DFT results

AlFeBi2O6 (#148), Cd(Fe) defect, 1-in-4 replacement
functional: r2SCAN
remark: not the ground state
substitution energy: 2.2 eV

Nb2TaHf4C7 (#8)
functional: r2SCAN
density: 11.66 g/cm³
mean distance to the nearest neighbour: 2.258 Å
lattice constant a: 10.71 Å
lattice constant b: 3.221 Å
lattice constant c: 9.668 Å
β of the conventional cell: 95.81 °

RhLaBa2(100) slab (#129), 8.2 Å thick
functional: vdW-DF-cx
remark: doubtful: it includes the strain energy of another functional's geometry
surface energy: 0.9 J/m²

PbIn4Ge3Te4 (#6)
functional: HSE06+D3(BJ)
remark: doubtful: it includes the strain energy of another functional's geometry
energy of mixing from InGeTe and InPbTe in the R-3m structure: -2.915 meV/atom

Sr2AsI(11-20) slab (#166), 9.1 Å thick
functional: PBEsol+D3
electron affinity: 1.9 eV

SnHgCu2SeS3 (#8)
functional: SOGGA
calculated band gap: 0.0 eV

Mn2CaNAs (#63), Vac(N)^{×} defect, 30-atom supercell
functional: r2SCAN
remark: doubtful
net spin moment of the cell: 0.001 μB
largest spin moment on one atom: 4.156 μB

Pd7Cu5, (100) film, about 7 Å thick ({10-10} on the underlying hexagonal axes)
functional: HSE06
work function: 4.8 eV

Sr2Au4ZnGe3 (P-4m2), neutral Au vacancy (site 3 of 3), 30-atom cell, from the pure elements
functional: HSE06
remark: doubtful: it includes the strain energy of another functional's geometry
defect formation energy: 1.2 eV

Au7Al3 (P63mc)
functional: PBEsol
density of states within about 0.4 eV of the Fermi level: 0.280 states/eV per atom

Ge5Si3C2 (Imm2), (010) surface, 7.3 Å film
functional: HISS
density of states within about 0.2 eV of the Fermi level: 0.143 states/eV per atom

YPt2B2C (I4/mmm)
functional: MS0
remark: doubtful: it includes the strain energy of another functional's geometry
energy of formation: -0.7 eV per atom

orthorhombic nickel monosilicide(001) slab (#62), 5.5 Å thick
functional: r2SCAN
surface energy: 2.0 J/m²

Al2Ti6P (#189), Al(Ti)^{×} defect (14-fold site), 54-atom cell, chemical potentials of the pure elements
functional: mBEEF
remark: doubtful: it includes the strain energy of another functional's geometry
defect formation energy: 0.2 eV

Ni5FeMnCr (#71)
functional: PBEsol
remark: doubtful
energy of formation: 0.0 eV per atom

Ga2STe2 (Imm2), (100) surface, 10.3 Å film
functional: HSE06
ionization potential: 5.9 eV

anti-CdCl2-type cesium monoxide(11-20) slab, 10.3 Å thick
functional: r2SCAN
electron affinity: 1.1 eV
observed: Cs2O (R-3m): electron affinity 0.6 eV (approximate)

Ni3Rh2(001) slab (#71), 6.4 Å thick
functional: PBEsol
net moment: 0.6 μB per atom

TiAl2PbO6 (#15), Vac(Ti)^{×} defect, 40-atom supercell
functional: HSE06
calculated widest gap near the Fermi level: 2.043 eV
calculated gap between filled and empty levels: 1.467 eV

BeZn3Te4 (P3m1), B substituting for Be, 1 in 4
functional: PBEsol
remark: doubtful: the moment doesn't fit the electron count, so bands are partly filled on this k-mesh
net spin moment of the cell: 0.556 μB
largest spin moment on one atom: 0.128 μB

TaWS2Se2 (P3m1), Sb substituting for W, 1 in 4
functional: rev-vdW-DF2
substitution energy: 4.0 eV

GaAl4B5P8As2 (#8)
functional: MACE-MPA-0 (machine-learned potential)
energy of formation: -0.1 eV per atom

zinc-blende boron phosphide, Cl(P) defect, 1-in-27 replacement
functional: HSE06
calculated widest gap near the Fermi level: 0.937 eV
observed: undoped BP (adamantine, F-43m): band gap 2.0 eV (300 K)

Cd5SSeTe3 (#160)
functional: PBEsol
bulk modulus: 46 GPa

Zn4CuHf5 (#123)
functional: PBEsol
bulk modulus: 130 GPa

NbZr2Hf2N5 (#5), W(Zr) defect (site 1 of 2), 1-in-6 replacement
functional: vdW-DF2
remark: doubtful: it includes the strain energy of another functional's geometry
substitution energy: 3.6 eV

PtNi3Al6 (P3m1), (11-20) surface, 6.1 Å film
functional: SG4
work function: 4.7 eV

GaIn4P4As (#119)
functional: PBEsol+D3
remark: doubtful: it includes the strain energy of another functional's geometry
energy of formation: -0.2 eV per atom

BaCaTi2O6 (Pmm2)
functional: GW (G0W0 from r2SCAN)
calculated band gap: 4.0 eV

In2Co(101) slab (#140), 4.2 Å thick
functional: TASK
electron affinity: 3.6 eV

Ti2Pd3In (P-3m1)
functional: HSE06
density of states within about 0.4 eV of the Fermi level: 0.611 states/eV per atom

H2CoO2 (P-3m1)
functional: rev-vdW-DF2
volume: 8 Å³ per atom